Computed values

InSnF3 (R-3, no. 148), (0001) surface plane, against: CdTe / HSE06, with the vacuum from r2SCAN+rVV10 / ionisation energy by HSE06: 5.24 eV / electron affinity by HSE06: 2.51 eV
RbHo3Al10C10 (P-3m1), (0001) surface / HSE06, with the vacuum from r2SCAN (remark: 4f levels left out) / ionisation energy by HSE06: 1.88 eV / electron affinity by HSE06: 1.15 eV
BiTeI (P3m1, no. 156), (11-20) surface plane / HSE06, with the vacuum from r2SCAN+rVV10 / ionisation energy by HSE06: 5.79 eV / electron affinity by HSE06 at the most stable face: 4.06 eV
PbPo(BO3)2 (R-3, no. 148), (0001) surface plane / HSE06, with the vacuum from r2SCAN+rVV10 / ionisation energy by HSE06: 5.02 eV / electron affinity by HSE06: 1.22 eV
TlNbOCl4 (C2), (100) surface / HSE06, with the vacuum from r2SCAN+rVV10 / ionisation energy by HSE06: 7.90 eV / electron affinity by HSE06 at the most stable face: 5.29 eV
W2O5Cl2 (Fmm2, no. 42), (100) surface plane / HSE06, with the vacuum from r2SCAN+rVV10 / ionisation energy by HSE06: 8.99 eV / electron affinity by HSE06 at the most stable face: 5.78 eV
CdAl2PoTe3 (P1, no. 1), (001) surface plane / HSE06, with the vacuum from r2SCAN+rVV10 / ionisation energy by HSE06: 6.34 eV / electron affinity by HSE06 at the most stable face: 4.03 eV
FrSbO3 (R-3, no. 148), (0001) surface plane / HSE06, with the vacuum from r2SCAN+rVV10 / ionisation energy by HSE06: 4.70 eV / electron affinity by HSE06 at the most stable face: 0.36 eV